At the LAK level, Br on the Te site in ordered MgTe$_{0.5}$Se$_{0.5}$ (P-4m2) (1 in 8) (remark: doubtful: it includes the strain energy of another functional's geometry) shows a substitution energy of 0.9 eV.
At the r2SCAN+rVV10 level, Cd on the Al site (site 7 of 8) in ordered AlSe$_{0.625}$S$_{0.375}$ (Pm) (1 in 16) (remark: doubtful: it includes the strain energy of another functional's geometry) shows a substitution energy of 1.7 eV.
According to GGA-PBEsol, Pb on the Ti site in Sr$_2$TiNbO$_6$ (P4/mmm) (1 in 4) (remark: doubtful: the cell's symmetry or starting geometry may have kept it from a lower structure) has a substitution energy of 8.7 eV.
According to GGA-PBEsol, Si on the N site (site 2 of 3) in B$_4$N$_3$P (Cm) (1 in 15) has a substitution energy of 7.0 eV.
At the GGA-PBE level, N on the O site in delafossite CuInO$_2$ (1 in 14) (remark: doubtful: it includes the strain energy of another functional's geometry) shows a substitution energy of 3.6 eV.
At the GGA-PBE level, Ag on the Ni site (site 1 of 2) in CoNi$_3$Si$_8$ (Cmmm) (1 in 6) shows a substitution energy of 3.4 eV.
At the GGA-PBEsol level, Co on the Rh site in LiRh$_2$As (Fm-3m) (1 in 16) shows a substitution energy of 0.7 eV.
At the GGA-PBEsol level, Ga on the In site in Li$_2$PdIn (F-43m) (1 in 8) shows a substitution energy of -0.1 eV.
At the MACE-MPA-0 (machine-learned potential) level, C on the N site (site 2 of 6) in Ga$_4$ScAlN$_6$ (Cm) (1 in 18) shows a substitution energy of 3.4 eV.
According to MACE-MPA-0 (machine-learned potential), Al on the Ge site in Ge$_2$SiN$_4$ (I-42d) (1 in 8) has a substitution energy of -2.0 eV.
According to PET-OMat-S (machine-learned potential), In on the Ga site in ordered Ga$_{0.5}$Al$_{0.5}$BN$_2$ (Cm) (1 in 4) has a substitution energy of 3.0 eV.
At the SevenNet-l3i5 (machine-learned potential) level, Sb on the Mo site (site 2 of 2) in TiMo$_2$NbS$_8$ (P3m1) (1 in 6) (remark: doubtful: it includes the strain energy of another functional's geometry) shows a substitution energy of 3.7 eV.
According to GGA-PBE, Ir on the Nb site in sulvanite Cu$_3$NbS$_4$ (1 in 4) (remark: doubtful: it includes the strain energy of another functional's geometry) has a substitution energy of 4.8 eV.
At the r²SCAN level, P on the O site (next to 5 Ca and 1 Cd) in Ca$_3$CdO$_4$ (Cmmm) (1 in 16) shows a substitution energy of 7.2 eV.
According to PET-OMat-S+D3(BJ) (machine-learned potential), Al substituting for Sn in SnPtS2Se2 (P3m1) (1 in 4) has a substitution energy of -1.1 eV.
At the PET-OMat-S (machine-learned potential) level, Nb on the Ta site in Ta$_2$O$_5$ (Cmmm) (1 in 8) shows a substitution energy of 1.2 eV.